DFT results

With r2SCAN+SOC, we obtain for Bi$_4$Ba$_8$O$_{17}$ (Cm, No. 8) a valence spin splitting of 0.00 meV, a conduction spin splitting of 5 meV and a conduction spin splitting coefficient α of 0.10 eV Å.
Calculations on C6H6CoNO3P (P-1) with r2SCAN+rVV10 yield an elastic constant (C11) of 32.5 GPa, an elastic constant (C12) of 11.1 GPa, an elastic constant (C13) of 10.9 GPa, an elastic constant (C22) of 61.8 GPa, an elastic constant (C23) of 13.3 GPa and an elastic constant (C33) of 29.4 GPa.
With r2SCAN, we obtain for Zn$_5$Pd$_4$Ni (P4/mmm, No. 123) a plasma frequency of 6.46 eV, a rms Fermi velocity of 8.23 ×10⁵ m/s, a resistivity times mean free path of 10.2 ×10⁻¹⁶ Ω m², a lowest plasma frequency of 5.05 eV, a highest plasma frequency of 7.07 eV and a resistivity times mean free path along best axis of 8.31 ×10⁻¹⁶ Ω m².
Calculations on CuAc$_2$RbS$_4$ (Cmcm, No. 63) with r2SCAN+rVV10 yield an energy above hull of 27 meV/atom, a cohesive energy of 5.04 eV/atom, a density of 5.38 g/cm³ and a formation energy with spin-orbit coupling of -1.923 eV/atom.
Calculations on VCrMg$_{14}$O$_{16}$ (P4/mmm, No. 123) with r2SCAN+U yield a field gradient Vzz (Cr) of 13.6 ×10²¹ V/m², a field gradient's asymmetry (Cr) of 0.00, a quadrupole coupling size (Cr) of 49.3 MHz, a highest NQR line (Cr) of 24.7 MHz, a field gradient Vzz (V) of -1.55 ×10²¹ V/m² and a field gradient's asymmetry (V) of 0.00.
With r2SCAN+rVV10 shifted to the HSE06 gap, we obtain for YGdRb$_2$Se$_4$ (P-3m1, No. 164) a refractive index at long wavelengths of 2.27, an electronic permittivity of 5.15, a refractive index at 589 nm of 2.42, a birefringence at long wavelengths of 0.102, a birefringence at 589 nm of 0.143 and a Abbe number of 11.
Calculations on TcRbCsO$_4$ (P2$_1$/m, No. 11) with r2SCAN yield an energy above hull of 25 meV/atom, a cohesive energy of 4.55 eV/atom and a density of 4.25 g/cm³.
With r2SCAN, we obtain for Ba2(BO3)Cl (P-3m1) an energy above hull of 0.0 meV/atom, a cohesive energy of 5.92 eV/atom and a density of 4.37 g/cm³.